First-principles data

the reaction Rh(acac)(CO)2* + H* → Rh(CO)2* + Hacac* on Rh(100), Hacac: acetylacetone (enol), acac: acetylacetonate by harmonic transition-state theory on rev-vdW-DF2 (remark: this method missed its lab check on barriers; DFT didn't follow the whole path) => common logarithm of the rate constant of the forward reaction in s⁻¹ per site, at 200 °C and unit coverages -1.8, common logarithm of the rate constant of the forward reaction in s⁻¹ per site, at 300 °C and unit coverages 1.0, common logarithm of the rate constant of the forward reaction in s⁻¹ per site, at 400 °C and unit coverages 2.9, log10 of the site-normalized backward rate constant in s⁻¹ at unit coverages, 300 °C 2.9
reaction Hacac* → acac* + H* on Al/Cu-terminated η2-CuAl(001) (axes b < c < a), Hacac: acetylacetone (enol), acac: acetylacetonate by harmonic transition-state theory on optB88-vdW//rev-vdW-DF2 (remark: the same calculation in rev-vdW-DF2 missed its lab check on barriers; the surface itself rearranges) => log10 of the forward rate constant in s⁻¹ at 200 °C 6.8, log10 of the forward rate constant in s⁻¹ at 300 °C 8.0, log10 of the forward rate constant in s⁻¹ at 400 °C 8.8, log10 of the site-normalized backward rate constant in s⁻¹ at unit coverages, 300 °C 2.4, base-10 logarithm of the reactive sticking coefficient at 300 °C 0.0
reaction Mo(PhMe)2* → Mo(PhMe)* + PhMe* on Mo(110) precovered with 9.1 O per nm², slab cell with a surface area of 1.75 nm² by harmonic transition-state theory on r2SCAN+rVV10//rev-vdW-DF2 (remark: the same calculation in rev-vdW-DF2 missed its lab check on clean surfaces' barriers; includes a transfer of charge that depends on the cell, and is probably overstated; the barrier may be too high, as the path starts above the reactants' lowest state; the path may rise further; only an estimate, as no saddle converged; may be too fast, as any rise to the separated fragments isn't counted) => log10 of the forward rate constant in s⁻¹ at 200 °C -3.2, log10 of the forward rate constant in s⁻¹ at 300 °C -0.6, log10 of the forward rate constant in s⁻¹ at 400 °C 1.2
iodine transfer from SiBrI* to the Sc/Si-terminated ScSi(010) surface (c < a < b axis convention) to give SiBr* and I* by harmonic transition-state theory on r2SCAN+rVV10//rev-vdW-DF2 (remark: the same calculation in rev-vdW-DF2 missed its lab check on barriers; no saddle was found on the path; further bonds break past the saddle) => log10 of the forward rate constant in s⁻¹ at 200 °C 11.1, log10 of the forward rate constant in s⁻¹ at 300 °C 11.5, log10 of the forward rate constant in s⁻¹ at 400 °C 11.8
the reaction SiH3CH3* → SiH2CH3* + H* on Si-terminated tetragonal MoSi2(112) precovered with 4.0 PF3 per nm², 1.24 nm² cell by harmonic transition-state theory on optB88-vdW//rev-vdW-DF2 (remark: the same calculation in rev-vdW-DF2 missed its lab check on clean surfaces' barriers; the surface itself rearranges; the layer rearranges into a lower form than its reference; the layer has a lower arrangement that the search missed; counts from the reactant's rearranged layer; the top may be too high, as its layer is in a higher form than the reactant's; the search may have missed a lower arrangement of the layer; only an estimate, as no saddle converged) => log10 of the forward rate constant in s⁻¹ at 200 °C 1.1, log10 of the forward rate constant in s⁻¹ at 300 °C 3.0, log10 of the forward rate constant in s⁻¹ at 400 °C 4.4
Ir(C₂H₅)(CO)₃(ads) → Ir(CO)₃(ads) + C₂H₅(ads) on Ir(111) by harmonic transition-state theory on optB88-vdW//rev-vdW-DF2 (remark: the same calculation in rev-vdW-DF2 missed its lab check on barriers; a ligand is bound by another atom than usual) => log10 of the forward rate constant in s⁻¹ at 200 °C 1.5, log10 of the forward rate constant in s⁻¹ at 300 °C 3.4, log10 of the forward rate constant in s⁻¹ at 400 °C 4.8
AlClI₃* dissociating to AlI₃* + Cl* on Al/Cu-terminated θ-CuAl₂(101) by harmonic transition-state theory on rev-vdW-DF2 (remark: this method missed its lab check on barriers; the path may rise further; only an estimate, as no saddle converged; further bonds break past the saddle) => log10 of the forward rate constant in s⁻¹ at 200 °C 10.3, log10 of the forward rate constant in s⁻¹ at 300 °C 10.7, log10 of the forward rate constant in s⁻¹ at 400 °C 11.0, log10 of the site-normalized backward rate constant in s⁻¹ at unit coverages, 300 °C 5.0
reaction Hf(CH3O)(MeCp)* → Hf(CH3O)* + (MeCp)* on Hf/N-terminated HfN(100) by harmonic transition-state theory on RPBE//rev-vdW-DF2 => log10 of the forward rate constant in s⁻¹ at 200 °C -11.0, log10 of the forward rate constant in s⁻¹ at 300 °C -6.9, log10 of the forward rate constant in s⁻¹ at 400 °C -4.0, log10 of the site-normalized backward rate constant in s⁻¹ at unit coverages, 300 °C 6.4
step HF* → F* + H* on HfSi(210) (Si termination, axes b < c < a) by harmonic transition-state theory on RPBE//rev-vdW-DF2 => log10 of the forward rate constant in s⁻¹ at 200 °C 13.0, log10 of the forward rate constant in s⁻¹ at 300 °C 12.9, log10 of the forward rate constant in s⁻¹ at 400 °C 12.9, log10 of the site-normalized backward rate constant in s⁻¹ at unit coverages, 300 °C 1.4, base-10 logarithm of the reactive sticking coefficient at 300 °C 0.0
splitting of surface-bound SiH₂Cl₂ into adsorbed SiHCl₂ and one hydrogen adatom on the silicon-terminated (111) face of CoSi₂ precovered with 5.4 cobalt atoms per square nanometer, slab cell with a surface area of 1.12 nm² by harmonic transition-state theory on optB88-vdW//rev-vdW-DF2 (remark: the same calculation in rev-vdW-DF2 missed its lab check on clean surfaces' barriers; an adsorbed state may be short-lived; it may split as it lands) => log10 of the forward rate constant in s⁻¹ at 200 °C 12.2, log10 of the forward rate constant in s⁻¹ at 300 °C 12.4, log10 of the forward rate constant in s⁻¹ at 400 °C 12.5
formation of RuCl(CO)₃* and CH₃C(CH₂)CH₃* from Ru(CH₃C(CH₂)CH₃)Cl(CO)₃* on RuAl(110) terminated by both Al and Ru atoms by harmonic transition-state theory on rev-vdW-DF2 (remark: this method missed its lab check on barriers; a ligand is bound by another atom than usual; the barrier may be far too high, as the path may not begin at the reactant's lowest pose) => log10 of the forward rate constant in s⁻¹ at 200 °C 0.6, log10 of the forward rate constant in s⁻¹ at 300 °C 3.1, log10 of the forward rate constant in s⁻¹ at 400 °C 4.9
splitting of surface-bound Si₃H₈ into adsorbed SiH₃SiHSiH₃ and one hydrogen adatom on the silicon-terminated (101̄2) face of NbSi₂ precovered with 9.1 chlorine atoms per square nanometer, slab cell with a surface area of 1.53 nm² by harmonic transition-state theory on r2SCAN+rVV10//rev-vdW-DF2 (remark: the same calculation in rev-vdW-DF2 missed its lab check on clean surfaces' barriers; the surface itself rearranges; an adsorbed state may be short-lived; it may split as it lands; the layer has a lower arrangement that the search missed; the barrier may be too high, as the path starts above the reactants' lowest state; the layer rearranges into a higher form than its reference, and a lower one may exist; the search may have missed a lower arrangement of the layer; may include a further rebuilding of the surface) => log10 of the forward rate constant in s⁻¹ at 200 °C -10.8, log10 of the forward rate constant in s⁻¹ at 300 °C -6.9, log10 of the forward rate constant in s⁻¹ at 400 °C -4.1
*CH₃CH₂OH → *CH₃CH₂O + *H on Ru(0001) predosed with oxygen to 9.8 atoms nm⁻², slab cell with a surface area of 1.02 nm² by harmonic transition-state theory on r2SCAN+rVV10//rev-vdW-DF2 (remark: the same calculation in rev-vdW-DF2 missed its lab check on clean surfaces' barriers) => log10 of the forward rate constant in s⁻¹ at 200 °C 1.1, log10 of the forward rate constant in s⁻¹ at 300 °C 3.2, log10 of the forward rate constant in s⁻¹ at 400 °C 4.7, log10 of the site-normalized backward rate constant in s⁻¹ at unit coverages, 300 °C 5.6
reaction Al(EtCp)I* → AlI* + (EtCp)* on Al-terminated NiAl(100) by harmonic transition-state theory on optB88-vdW//rev-vdW-DF2 (remark: the same calculation in rev-vdW-DF2 missed its lab check on barriers; an adsorbate's ring lies on the surface, and has nearly left its metal; the barrier may be far too high, as the path may not begin at the reactant's lowest pose) => log10 of the forward rate constant in s⁻¹ at 200 °C 7.9, log10 of the forward rate constant in s⁻¹ at 300 °C 9.0, log10 of the forward rate constant in s⁻¹ at 400 °C 9.8
reaction Ti(CH3)2Cp2* → Ti(CH2)(CH3)Cp2* + H* on Si-terminated C54-TiSi2(111) precovered with 5.5 I per nm², slab cell with a surface area of 1.82 nm² by harmonic transition-state theory on r2SCAN+rVV10//rev-vdW-DF2 (remark: the same calculation in rev-vdW-DF2 missed its lab check on clean surfaces' barriers; the surface itself rearranges; the layer rearranges into a higher form than its reference, and a lower one may exist; may be too fast, as any rise to the separated fragments isn't counted) => log10 of the forward rate constant in s⁻¹ at 200 °C -1.1, log10 of the forward rate constant in s⁻¹ at 300 °C 1.2, log10 of the forward rate constant in s⁻¹ at 400 °C 2.7
reaction Al(EtCp)Cl2* → AlCl2* + (EtCp)* on Al-terminated Ni2Al3(10-11) by harmonic transition-state theory on RPBE//rev-vdW-DF2 => log10 of the forward rate constant in s⁻¹ at 200 °C 4.6, log10 of the forward rate constant in s⁻¹ at 300 °C 5.9, log10 of the forward rate constant in s⁻¹ at 400 °C 6.7, log10 of the site-normalized backward rate constant in s⁻¹ at unit coverages, 300 °C 4.0, base-10 logarithm of the reactive sticking coefficient at 300 °C -0.6
SiCl₂I* dissociation to SiClI* + Cl* on the Ti₅Si₃(0001) surface exposing both Si and Ti by harmonic transition-state theory on r2SCAN+rVV10//rev-vdW-DF2 (remark: the same calculation in rev-vdW-DF2 missed its lab check on barriers; run without spin, with rev-vdW-DF2's change with spin added; the program warned about an electronic state; the barrier may be too low, as DFT didn't follow the whole path) => log10 of the forward rate constant in s⁻¹ at 200 °C 5.1, log10 of the forward rate constant in s⁻¹ at 300 °C 6.4, log10 of the forward rate constant in s⁻¹ at 400 °C 7.4, log10 of the site-normalized backward rate constant in s⁻¹ at unit coverages, 300 °C -6.5
transfer of one chlorine atom from RhCl(CO)₂* to the surface, leaving Rh(CO)₂*, on RhAl(110) (Al/Rh-terminated, 3.0 preadsorbed CH₃CH(CH₂)CH₃/nm²), slab cell with a surface area of 1.01 nm² by harmonic transition-state theory on optB88-vdW//rev-vdW-DF2 (remark: the same calculation in rev-vdW-DF2 missed its lab check on clean surfaces' barriers; may be too fast, as any rise to the separated fragments isn't counted) => log10 of the forward rate constant in s⁻¹ at 200 °C 13.0, log10 of the forward rate constant in s⁻¹ at 300 °C 13.1, log10 of the forward rate constant in s⁻¹ at 400 °C 13.1, log10 of the reactive sticking coefficient at 300 °C, neglecting site blocking by the layer 0.0
reaction C2H6* → 2 CH3* on Al-terminated D023-ZrAl3(110) by harmonic transition-state theory on RPBE//rev-vdW-DF2 => log10 of the forward rate constant in s⁻¹ at 200 °C -17.1, log10 of the forward rate constant in s⁻¹ at 300 °C -12.1, log10 of the forward rate constant in s⁻¹ at 400 °C -8.5, log10 of the site-normalized backward rate constant in s⁻¹ at unit coverages, 300 °C -11.5, base-10 logarithm of the reactive sticking coefficient at 300 °C -26.6
reaction Pt(Cp)* + O* → Pt(cyclo[CCHCHCHCH])* + OH* on Pt(111) by harmonic transition-state theory on r2SCAN+rVV10//rev-vdW-DF2 (remark: the same calculation in rev-vdW-DF2 missed its lab check on barriers) => common logarithm of the rate constant of the forward reaction in s⁻¹ per site, at 200 °C and unit coverages 0.7, common logarithm of the rate constant of the forward reaction in s⁻¹ per site, at 300 °C and unit coverages 2.6, common logarithm of the rate constant of the forward reaction in s⁻¹ per site, at 400 °C and unit coverages 4.0
reaction Co(iPr-dad)2* → Co(iPr-dad)* + iPr-dad* on Co/Si-terminated CoSi(100) precovered with 0.6 iPr-dad per nm², 1.56 nm² cell, iPr-dad: 1,4-diisopropyl-1,4-diazabutadiene by harmonic transition-state theory on optB88-vdW//rev-vdW-DF2 (remark: the same calculation in rev-vdW-DF2 missed its lab check on clean surfaces' barriers; close to its periodic image, so may depend on the cell's size; a lower path may have been missed; only an estimate, as no saddle converged; may be too fast, as any rise to the separated fragments isn't counted) => log10 of the forward rate constant in s⁻¹ at 200 °C -8.3, log10 of the forward rate constant in s⁻¹ at 300 °C -4.8, log10 of the forward rate constant in s⁻¹ at 400 °C -2.3
Al(CH₃)Cl₂(ads) → AlCl₂(ads) + CH₃(ads) on Co(0001) by harmonic transition-state theory on r2SCAN+rVV10//rev-vdW-DF2 (remark: the same calculation in rev-vdW-DF2 missed its lab check on barriers; a bond is so stretched that an adsorbate may be little more than its pieces; the barrier may be far too high, as the path may not begin at the reactant's lowest pose; no saddle, as the path falls straight to the products) => log10 of the forward rate constant in s⁻¹ at 200 °C 8.3, log10 of the forward rate constant in s⁻¹ at 300 °C 8.9, log10 of the forward rate constant in s⁻¹ at 400 °C 9.3
the reaction Ti(N(CH3)2)2Cl2* → Ti(N(CH3)2)Cl2* + N(CH3)2* on Al-terminated Al3Ti(110) precovered with 5.0 C2H5 per nm², 1.4 nm² cell by harmonic transition-state theory on rev-vdW-DF2 (remark: this method missed its lab check on clean surfaces' barriers; the barrier may be too high, as the path starts above the reactants' lowest state; the saddle has no imaginary mode on a rigid slab; the program warned about an electronic state; the layer rearranges into a higher form than its reference, and a lower one may exist; may be too fast, as any rise to the separated fragments isn't counted) => log10 of the forward rate constant in s⁻¹ at 200 °C -15.3, log10 of the forward rate constant in s⁻¹ at 300 °C -10.8, log10 of the forward rate constant in s⁻¹ at 400 °C -7.7, log10 of the reactive sticking coefficient at 300 °C, neglecting site blocking by the layer -24.7
reaction Al(CH3CH(CH2)CH3)3* → Al(CH3CH(CH2)CH3)2* + CH3CH(CH2)CH3* on Al/Sc-terminated Al3Sc(111) precovered with 2.0 acac per nm², 2.03 nm² cell, acac: acetylacetonate by harmonic transition-state theory on rev-vdW-DF2 (remark: this method missed its lab check on clean surfaces' barriers; the layer rearranges into a higher form than its reference, and a lower one may exist; may be too fast, as any rise to the separated fragments isn't counted) => log10 of the forward rate constant in s⁻¹ at 200 °C 9.2, log10 of the forward rate constant in s⁻¹ at 300 °C 9.9, log10 of the forward rate constant in s⁻¹ at 400 °C 10.4, log10 of the reactive sticking coefficient at 300 °C, neglecting site blocking by the layer -2.0